When a Ga dangling bond (backed by two As and one O) with added F near the interface of Al2O3 on cation-terminated In0.5Ga0.5As(001) (d = 0.4 Å into In₀.₅Ga₀.₅As, measured from interface 1 (Al₂O₃ on the upper, cation-terminated (001) face of In₀.₅Ga₀.₅As)) is calculated with HISS (remark: one site in one model; shallow levels aren't counted; a lower structure may be missing), the sole stable charge state within the In₀.₅Ga₀.₅As band gap is 0.00 e.